First-principles data

1. gas-phase dissociative electron attachment e⁻ + Ta(NtBu)Cl → Ta(NtBu)⁻ + Cl: PBE0-D3(BJ)//ωB97X-D3(BJ) (remark: not checked against measurements) thermochemical reaction threshold ΔE(0 K) 4.07 eV
2. amorphous SiO2 with an areal OH density of 4.1 groups/nm², reaction O-Si(nPr)Cl2* + H2O → O-Si(nPr)Cl(OH)* + HCl (co-reactant's ligand exchange; following O-H* + Si(nPr)Cl3 → O-Si(nPr)Cl2* + HCl; the grafted Si is bonded to one O of the surface), 1.45 nm² surface cell: transition-state theory on ωB97M-V//r2SCAN+rVV10 (remark: r2SCAN+rVV10 missed its lab check on barriers; a lower path may exist; one patch of a glass that a learned potential made) log10 of the rate constant in s⁻¹ from the adsorbed state at 300 °C 4.3, log10 of the rate constant in s⁻¹ from the adsorbed state at 400 °C 5.4
3. H2S adsorbed on hydroxylated hexagonal La2O3(0001), with 10.0 OH per nm², coverage 0.83 per nm², intact: RPBE-D3//r2SCAN+rVV10 (remark: not checked against measurements; one of several forms of this termination; the surface is metastable, as it has a lower form; at best metastable, as a reacted form is lower in r2SCAN+rVV10) adsorption energy (negative if bound) -0.43 eV
4. OH* + * → H* + O* on Al-terminated Al3Ta(110), with * a surface site: harmonic transition-state theory on RPBE//rev-vdW-DF2 (remark: a lower minimum than the products' lies just after the saddle) log10 of the backward rate constant in site⁻¹ s⁻¹ at 300 °C and unit coverages 5.8
5. PdSi (space group Pnma), random vacancies on the Si sublattice, 6.2 defects per 100 lattice sites, i.e. 12% of the Si sublattice, static lattice, directionally averaged: LDA + Kubo-Greenwood on PBEsol geometries (remark: not checked against measurements; a cell changed shape, which a film might not allow) residual resistivity ρ0 94.0 μΩ cm, residual resistivity per unit defect concentration 15 μΩ cm per % of sites
6. (110)_bcc//(111)_fcc Nb/Cu interphase boundary, written bottom/top, 10:14 surface unit cells matched, mismatch strain up to 1.6%, each crystal twisted by 9° from the previous one (close-packed rows): LAK + Landauer transport (remark: the same calculation in r2SCAN missed its lab check; an idealized interface) RA product 0.766 fΩ m², mean electron reflectance for upward incidence from the lower Nb 63.3 %, mean probability of electron backscattering into the upper Cu for incidence from that side 39.8 %, areal Landauer conductance 0.6728 ×10¹⁵ S/m²
7. non-crystalline In-Ga oxide of metal composition In:Ga = 2:1, O atom (bonded to 1 In and 2 Ga; to 2 In and 1 Ga without the defect; 2.04 Å from the defect) at an O vacancy (charge +2; the missing O was bonded to 1 In and 2 Ga; nearest metals Ga at 2.3 Å, Ga at 2.4 Å, In at 2.4 Å, Ga at 3.1 Å and Ga at 3.1 Å): LAK on r2SCAN geometries (remark: such values missed their lab check; a learned potential made the glass; the structure isn't a minimum in HSE06; includes a lasting rearrangement of the glass) ¹⁷O quadrupole coupling constant (C_Q) 4.71 MHz
8. Pb3Sr (space group Pm-3m), r²SCAN geometry: r2SCAN + SOC + Boltzmann transport with a constant mean free path (remark: not checked against measurements; the lattice has imaginary phonons at 295 K in one or more functionals) three-axis-averaged transverse orbital Δρ/ρ(0) at Bℓ = 100 T nm (ℓ the mean free path) 3.7 %, three-axis-averaged transverse orbital Δρ/ρ(0) at Bℓ = 1000 T nm (ℓ the mean free path) 76 %, ordinary (orbital) longitudinal magnetoresistance averaged over three axes at a field–mean-free-path product of 100 T nm 0.80 %, ordinary (orbital) longitudinal magnetoresistance averaged over three axes at a field–mean-free-path product of 1000 T nm 9.5 %